First-principles data

With optB86b-vdW, we obtain for Y2C electride(10-11) (15.2 Å film) (remark: doubtful: it includes the strain energy of another functional's geometry) a surface energy per unit area of 1.3 J m⁻².
Calculations on tetragonal O1 Zn1(110) (space group I4cm) (4.5 Å film) with rigid-ion Morse (force field) yield a surface energy per unit area of 1.0 J m⁻².
Calculations on tetragonal Al4 Cu1 Ni2 Pt1(110) (space group P4mm) (8.2 Å film) with HSE06 (remark: doubtful: it includes the strain energy of another functional's geometry) yield a surface energy per unit area of 1.4 J m⁻².
Calculations on trigonal Co1 Ni3 Pt2(10-10) (space group P-3m1) (6.8 Å film) with r2SCAN yield a surface energy per unit area of 2.0 J m⁻².